With DFT-PBEsol, we obtain for SrGeV2O8 (P-3) a bulk modulus of 34 GPa.